clean (111) facet of bixbyite-structured In2O3, surface In atom (bonded to 5 O, and to N of the adsorbate; 0.9 Å below the adsorbate-free surface's top heavy atom) beside intact adsorbed aniline, coverage 0.56 per nm² by HSE06 ΔSCF on r²SCAN+rVV10 geometries => In 3d5/2 chemical shift referenced to the substrate's own In 3d5/2 line -0.14 eV